Simulation summary

Q: What does DFT-r2SCAN give for the (001) surface plane of Ba₃LaB₂₄ (barium lanthanum boride) (P4/mmm) (Ba-terminated, with B, 4 B, B, Ba, B, 4 B, B and Ba beneath and, on the other side, B-terminated, with 4 B, B and La beneath)?
A: The mean surface energy γ is 2.31 J m-2 and the mean tensile surface stress τ (in-plane average) is -0.8 N/m.

Task: estimate the r2SCAN with HSE06 band edges result for H at an interstitial site in pyrite-type MgSe₂ (remark: further charges may be stable).
Answer: ZPL of the conduction-band-to-defect transition (initial charge state +1) 1.45 eV and relaxation energy for electron capture in charge state +1 1.15 eV

Q: What does DFT-r2SCAN give for the (113) surface of Hf2NiAl8 (P4/mmm) (ending in 2 Al over HfAl)?
A: The work function φ is 4.5 eV.

Q: What does r2SCAN with HSE06 band edges give for substitutional Sc on the Mg site in rutile magnesium fluoride (P4₂/mnm) (under the most favorable growth conditions for the defect)?
A: The defect formation energy at mid-gap is -1.79 eV.

Q: What does r2SCAN with HSE06 band edges give for N on O's site in LiBO2 (I-42d)?
A: The charge-state transition level (1+/2+) referenced to the VBM is 1.39 eV, the charge-state transition level (1+/2+) under the CBM is 7.82 eV, the charge-state transition level (0/1+) referenced to the VBM is 1.66 eV, the charge-state transition level (0/1+) under the CBM is 7.56 eV, the charge-state transition level (1-/0) referenced to the VBM is 3.46 eV and the charge-state transition level (1-/0) under the CBM is 5.75 eV.

Task: estimate the RPA+ on r2SCAN's orbitals result for migration of the Ti interstitial in monoclinic zirconium dioxide (q = +2) (remark: If the spin changes on the way, to 2 unpaired electrons, the barrier in HSE06 could be as low as 2.35 eV; this method missed its lab check).
Answer: activation energy for migration along [1 0 1] 2.70 eV

Q: What does DFT-r2SCAN give for the ordered Zr₀.₇₅Ti₀.₂₅N (011̄2) surface (R3̄m) (terminated by a half layer of N, with a half layer of Zr, a half layer of N and ZrTi beneath)?
A: The isotropic surface stress f (tensile positive) is 0.6 N/m.

Q: What does DFT-r2SCAN give for a statistically disordered mixed crystal of Cu₂Cd₀.₇₅Fe₀.₂₅GeSe₄ (I4̄2m)?
A: The mean separation between nearest-neighbor cadmium and selenium atoms is 2.65 Å and the mean separation between nearest-neighbor iron and selenium atoms is 2.47 Å.